SrMgPdAg (R3m, no. 160) / r²SCAN / CIE 1976 lightness: 84 / a* value: -1 / yellowness (b*): 11 / CIELAB chroma: 11
Sc4Ni2ZnGa (R-3m, no. 166) / r²SCAN / CIE 1976 lightness: 68 / a* value: 0.00 / yellowness (b*): -12 / CIELAB chroma: 12